DFT results

Crystal; Symmetry; Case; Method; Remark; Result
gas-phase protolysis Pt(CH3)3Cp + HBr → Pt(CH3)2CpBr + CH4; -; -; ωB97X-D3(BJ); -; "bond length r(Pt–C) (reactant 1, reacting bond) 2.05 Å; Mayer bond index for the Pt-C bond that reacts in the first reactant 0.94; Hirshfeld charge of Pt in the first reactant 0.49 e; separation between the H and Br atoms of the second reactant's reacting bond 1.42 Å; Mayer bond order in reactant 2 of the H–Br bond involved in the reaction 0.99"
w-AlN; -; substitutional silicon on the aluminum site neighboring substitutional scandium on the aluminum site, charge 0, spin 1/2, about C1 symmetry, nucleus: Al with 4 N at 1.87 to 1.90 Å, 5.29 Å from the atom with the most spin; HSE06; the isotropic part lacks core polarization; "isotropic hyperfine parameter a for ²⁷Al 25.4 MHz; ²⁷Al dipolar hyperfine coupling b (A_∥ = a_iso + 2b) 0.87 MHz"
Gd-substituted polar orthorhombic HfO2 with Gd on 6.25% of cation sites and 1.56% of the O sites vacant to compensate it; -; clamped to the polar phase's (001) plane at 0% biaxial strain, in its own lowest orientation, one quasi-random Hf30Gd2O63 cell; r²SCAN+rVV10; -; "volume per cation 33.56 Å^3; average in-plane stress (positive = tensile, negative = compressive) 0.0 GPa"
zircon-type HfO4Si; -; substitutional manganese on the hafnium site, net spin 4 μB at charge +1 and 3 μB at charge 0; HSE06 + one-dimensional multiphonon theory; "the spin is unsure; other routes probably dominate; such values missed their lab check badly, and real capture can be far faster"; "hole capture cross-section σ_p at room temperature via direct multiphonon emission, defect charge q = 0 before capture 3.1e-17 cm²; hole capture cross-section σ_p at 150 K via direct multiphonon emission, defect charge q = 0 before capture 4.6e-17 cm²; hole capture cross-section σ_p at 450 K via direct multiphonon emission, defect charge q = 0 before capture 2.4e-17 cm²; direct multiphonon rate coefficient for hole capture at room temperature into the defect with initial charge q = 0 1.9e-10 cm³/s; activation energy of the hole capture cross section near 300 K for charge state 0 -0.02 eV"
Ga vacancy (V_Ga) near the heterojunction of pseudomorphic Al0.25Ga0.75N with GaN(0001); -; 3.6 Å into the GaN from interface 1, the Ga face, (0001), of GaN against Al0.25Ga0.75N, at a site bonded to 4 N, Fermi level at the VBM of GaN, against α-Ga; HISS; "one site in one model; a broken-symmetry spin state; a hybrid's energy for a metal is a doubtful reference; not checked against measurements"; formation energy (q = +1) 6.69 eV
ordered Hf0.5Zr0.5O2; Pc, monoclinic; vacancy on the oxygen sublattice neighboring a vacancy on the oxygen sublattice, on the O site with 2 Hf + 1 Zr neighbours at a mean 2.11 Å and the O site with 2 Hf + 2 Zr neighbours at a mean 2.19 Å, net spin 0 μB at charge -2 and 1 μB at charge -3; r²SCAN + one-dimensional multiphonon theory with HSE06 coupling; "one charge is never the lowest (negative U); one charge would lose its carrier to a band; from an extrapolated curve; such values missed their lab check badly, and real capture can be far faster"; direct nonradiative multiphonon electron capture cross section at room temperature, initial charge state -2 2.3e-21 cm²
(010)-oriented β-Ga2O3 with a hydroxylated surface (terminal OH: 5.8 × 10¹⁴ cm⁻², bridging OH: 5.8 × 10¹⁴ cm⁻²); -; "C atom (in C9H17N2Zr; bonded to H, 2 C and Zr; one of 5 alike) of the adsorbed product of the step O-H* + ZrCp(NMe2)3 → O-Zr(C5H5)(NMe2)2* + HNMe2, coverage 0.73 per nm²"; HSE06 ΔSCF on r²SCAN+rVV10 geometries; "its lab check passed, but had no case like this; the product may have lower forms"; C 1s BE (vs. E_vac of the adsorbate-free surface, one-point calibration to experiment) 289.68 eV
intergranular diffusion of germanium along the Σ5(310)[001] symmetrical tilt boundary of bcc molybdenum; -; -; PBEsol; the same calculation in r2SCAN missed its lab check; "Q = E_f + E_m along [001] (E_f = 0 if no defect must form) 2.18 eV; Q = E_f + E_m along [1-30] (E_f = 0 if no defect must form) 2.18 eV; activation energy in the easiest direction minus the bulk value -1.86 eV; activation energy in the easiest direction minus the bulk value, plus the segregation energy -2.40 eV"
monoclinic O2Zr; P21/c, monoclinic; substitutional scandium on the zirconium site neighboring substitutional nitrogen on the oxygen site, in its lowest form at each charge; r2SCAN; "the spin is unsure; not checked against measurements"; "transition level ε(+/2+) measured from the VBM 0.95 eV; dε(+2/+1)/dP, referenced to the VBM 9 meV/GPa; pressure derivative of the (+2/+1) level depth below the conduction-band minimum -8 meV/GPa"
gas-phase formation of Sn(CH3)2I2 and CH4 from Sn(CH3)3I and HI by protonolysis; -; -; ωB97X-D3(BJ); -; "entropy change of the reaction at 298 K and 1 bar -10.6 J/(mol K); vibrational zero-point term in Δ_rH 10.7 kJ mol⁻¹"
α-cristobalite SiO2(101) with 4.9 single silanols per nm²; -; "band of the Si-O stretch of OH bonded to Si (mixed with the bend of OH bonded to Si; motion of the slab's own bonds; one mode per cell) at the reacting site after the step O-MoOCl3* + H2S → O-MoOCl2(SH)* + HCl (earlier: MoOCl4 binds at O-H and loses Cl as HCl), 1.6 nm² cell"; PBEsol; "not checked against measurements; the product may have lower forms"; infrared intensity per cell for polarization perpendicular to the surface 6.1 km/mol
monoclinic HfO2; -; interstitial copper neighboring substitutional calcium on the hafnium site, charge 0, spin 1/2, about C1 symmetry, nucleus: Cu with 4 O at 1.90 to 1.94 Å, 1 Ca at 2.52 Å and 1 Hf at 2.58 Å, part of the defect and with the most spin; r²SCAN on HSE06 geometries; not checked against measurements; e²Qq/h for ⁶³Cu 9.56 MHz
chlorine-passivated Si0.5Ge0.5(100)-2×1 surface (one Cl on each dimer atom); -; "surface Ge atom (bonded to 3 Ge, and to O of the adsorbate; 3.3 Å below the adsorbate-free surface's top heavy atom) beside reacted O3 (split into 2 × O (on Si) and O (on Ge and Si)), coverage 0.82 per nm²"; r²SCAN ΔSCF on r²SCAN+rVV10 geometries; "one random arrangement of the alloy; a 3p hole stands in for the 3d one; other products may be lower"; "Ge 3d5/2 BE (vs. E_vac of the adsorbate-free surface, one-point calibration to experiment) 35.50 eV; XPS chemical shift of Ge 3d5/2 from the substrate component 0.52 eV; ΔBE_initial(Ge 3d5/2) vs. substrate peak 0.30 eV; Ge 3d5/2 final-state shift vs. the substrate line 0.22 eV"
α-Ge; -; interstitial cobalt, at the measured lattice, charge +1, spin 1, about Td symmetry, nucleus: Co with 10 Ge at 2.52 to 2.85 Å, part of the defect and with the most spin; DD-PBE0 on HSE06 geometries; -; ∫(ρ↑ − ρ↓) dV over the atom's Voronoi cell 1.700 electrons
extra O atom at an interstitial site near the amorphous HfO2/amorphous In3GaZn2O8 interface; -; 1.0 Å into the amorphous HfO2 from interface 1, bonded to 2 Hf + 1 O + 1 Zn at charge +2, bonded to 1 Hf + 1 In + 1 Zn at charge -2; r2SCAN; "one site in one model; includes a wider rearrangement of the stack; the defect moves or rebonds away from this site; not converged with the cell's size; the same calculation in HSE06 missed its lab check"; spacing of the (q/q−1) and (q+1/q) charge transition levels, U_eff = ε(q/q−1) − ε(q+1/q), at q = +1 0.87 eV
polar orthorhombic (Pca21) HfO2 with Al on 6.25% of the cation sites and Ta on 6.25% of the cation sites; -; clamped to the polar phase's (001) plane at +2% biaxial strain, in its own lowest orientation, one quasi-random Hf28Al2Ta2O64 cell; r²SCAN+rVV10; -; "average AIM (Bader) charge of Al 2.60 e; average AIM (Bader) charge of Hf 2.73 e; average AIM (Bader) charge of Ta 3.04 e; average AIM (Bader) charge of O -1.37 e"
amorphous In-Zn oxide (In:Zn = 5:1); -; "In atom (neighbours O at 2.04, 2.11, 2.15, 2.19 and 2.55 Å; nearest metal In at 3.21 Å; 2.26 Å from the defect) at an O vacancy with one H 2.6 Å away (charge 0; as H on metal; the missing O was bonded to 3 In; the metals nearest to the vacant site are In at 2.0 Å, In at 2.1 Å, In at 2.3 Å, Zn at 3.3 Å and Zn at 3.3 Å)"; r2SCAN; "not checked against measurements; a learned potential made the glass; it may ionize in a larger cell; this method's Ga and In couplings were 30 to 70% too small in two measured radicals; the isotropic part lacks core polarization; this form is never the stable one in HSE06"; "¹¹⁵In hyperfine tensor average (A_xx + A_yy + A_zz)/3 403 MHz; smallest-magnitude eigenvalue of the In-115 hyperfine matrix 392 MHz; ¹¹⁵In A-tensor principal value (middle by absolute value) 394 MHz; ¹¹⁵In hyperfine coupling tensor principal component (largest in magnitude) 422 MHz"
HF2⁻-mediated Si–O bond scission in the SiO2 model cluster Si(OH)2F-OSiH3 in water; -; 1 further explicit water, etchant at 1 mol/L, associative path; B3LYP-D4/C-PCM; "this method missed its lab check; with so few waters the barrier may be far off"; Gibbs free energy rise ΔG (25 °C, between the two barrier-defining points of ωB97M-V) 51.0 kJ mol⁻¹
β-ZrF4(100) bearing one additional ZrF4 unit; -; ligand transfer F* + Zn(C2H5)2 → C2H5* + ZnF(C2H5), which hands C2H5 to the added Zr atom (originally bonded to 6 F), 1.54 nm² cell; HSE06-D3(BJ)//r²SCAN+rVV10; "r2SCAN+rVV10 missed its lab check on barriers; a lower path may exist; the product has a lower form"; overall energy barrier, desorption included (largest energy rise from any state to any later state) 2.33 eV
OH-covered Si(111), one OH per surface Si, after OH→F exchange of 7.8 groups per nm²; -; reaction OH(surface) + HF(g) → F(surface) + H2O(g), 1.15 nm² cell; rev-vdW-DF2//r²SCAN+rVV10; r2SCAN+rVV10 missed its lab check on metals; "ΔE_r averaged over coverage from 0 to this value -0.27 eV; mean differential reaction energy over the coverage step from 5.2 per nm² to this coverage -0.24 eV"
indium gallium oxide (amorphous, 1 In per 5 Ga); -; "O atom (bonded to 1 In and 2 Ga; 3.03 Å from the defect) at an O vacancy holding one H (charge -1; as H on metal; the missing O was bonded to 1 In and 2 Ga; nearest metals Ga at 1.3 Å, Ga at 2.0 Å, In at 2.2 Å, Ga at 3.5 Å and Ga at 3.6 Å)"; HSE06 on r²SCAN geometries; "such values missed their lab check; a learned potential made the glass; metals trap two of the electrons, and in HSE06 such forms are almost never as stable as charge +1"; C_Q(¹⁷O) 4.23 MHz
cubic In2O3; -; oxygen interstitial neighboring substitutional molybdenum on the indium site, charge +1, on the In site with 6 O at 2.13 to 2.23 Å, atom: Mo with 7 O at 1.80 to 2.41 Å, part of the defect; r2SCAN; -; ground-state q_Bader(Mo) 2.78 e
Al(CH3)2 adsorbed on Al-terminated RuAl(100) precovered with 1.9 chd per nm²; -; 1.61 nm² cell, chd: 1,3-cyclohexadiene; RPBE//rev-vdW-DF2; "the same calculation in rev-vdW-DF2 missed its lab check on clean surfaces; the program warned about an electronic state; the clean surface's cell may differ in width"; ΔΔE_ads vs. clean surface (positive = weaker binding) 0.16 eV
indium zinc oxide (amorphous, 1 In per 2 Zn); -; "O atom (bonded to 3 In and 1 Zn; to 2 In and 2 Zn without the defect; 3.05 Å from the defect) at an O vacancy holding one H (charge -1; as H on metal; the missing O was bonded to 1 In and 3 Zn; nearest metals Zn at 1.9 Å, Zn at 2.1 Å, In at 2.3 Å, Zn at 2.4 Å and Zn at 2.8 Å)"; LAK on r²SCAN geometries; "such values missed their lab check; a learned potential made the glass; it may ionize in a larger cell; metals trap two of the electrons, and in HSE06 such forms are almost never as stable as charge +1"; C_Q(¹⁷O) 2.13 MHz
amorphous In-Ga-Zn-O (In:Ga:Zn = 2:3:1); -; O atom (bonded to 3 In and 1 Ga at 1.98 to 2.47 Å), defect-free, quenched sample 3; HSE06 on r²SCAN geometries; "such values missed their lab check; a learned potential made the glass"; C_Q(¹⁷O) 2.98 MHz
amorphous In-Ga-Zn-O (In:Ga:Zn = 1:4:1); -; "O atom (bonded to 2 Ga and 1 Zn; 3.54 Å from the defect) at interstitial H (charge -1; as a hydroxyl; nearest metals Ga at 2.4 Å, Zn at 2.5 Å, Ga at 2.8 Å, In at 2.8 Å and Zn at 3.0 Å)"; r2SCAN; "not checked against measurements; a learned potential made the glass; metals trap two of the electrons, and in HSE06 such forms are almost never as stable as charge +1; without the cell's charged background, about 0.2 eV higher per unit of positive charge; with the core hole its sign may differ"; "initial-state ΔBE(O 1s) vs. the O mean in the defect-free film 0.20 eV; initial-state O 1s core-level binding energy shift relative to the same atom in the defect-free structure 0.12 eV"
wurtzite GaN; -; substitutional silicon on the gallium site neighboring substitutional manganese on the gallium site, charge +1, spin 2, about Cs symmetry, nucleus: Ga with 4 N at 1.94 to 1.96 Å, 3.16 Å from the atom with the most spin, mean of 2 alike; r²SCAN on HSE06 geometries; -; "C_Q(⁶⁹Ga) 3.33 MHz; ∫(ρ↑ − ρ↓) dV over the atom's Voronoi cell 0.011 electrons"
interstitial H in amorphous In-Al-Zn oxide (In:Al:Zn = 3:1:2); -; 154-atom sample no. 1, Fermi level at the conduction band minimum, against ½H2; HSE06 (relaxed in HSE06); "a learned potential made the glass; not checked against measurements; includes a lasting rearrangement of the glass"; minimum E_form over sites (q = -1, hydroxyl next to 2 trapped electrons) -0.04 eV
I-adsorbed Nb(110) (θ = 4.3 I/nm², initially adsorbate-free surface); -; removal of one surface atom as Nb(g), 0.92 nm² cell; rev-vdW-DF2//r²SCAN+rVV10; "not checked against measurements; an upper bound"; energy of removal at the most favourable site found, using surface ligands where any are needed 8.54 eV
free-standing fluorite-type CeO2 (Fm-3m) nanosheet with (100) faces and 6 cation layers; -; with 1 HF taken up on each face per 29 Å² cell; one-shot HSE06 on r²SCAN+rVV10 orbitals and geometries; "not checked against measurements; sensitive to the arrangement of H"; ionisation potential shift relative to the clean slab (measured from the bulk valence band maximum, averaged over the two faces) 0.04 eV
3C-CSi; F-43m, cubic; substitutional cobalt on the silicon site, net spin 4 μB at charge -1 and 3 μB at charge -2; HISS; "the spin is unsure; this method missed its lab check"; "transition level ε(2-/-) measured from the VBM 2.05 eV; transition level ε(2-/-) measured down from the CBM 0.70 eV"
orthorhombic N2OSi2; Cmc21, orthorhombic; substitutional carbon on the nitrogen site neighboring substitutional carbon on the nitrogen site, charge -1, spin 1/2, about C1 symmetry, nucleus: C with 3 Si at 1.78 to 1.80 Å, part of the defect and with the most spin; HSE06; -; "principal ¹³C hyperfine coupling constant of smallest magnitude -11.5 MHz; principal ¹³C hyperfine coupling constant of intermediate magnitude -11.8 MHz; ¹³C hyperfine principal value A_zz (largest in magnitude) 158 MHz; core-polarization contribution to the ¹³C isotropic hyperfine coupling constant -64.7 MHz"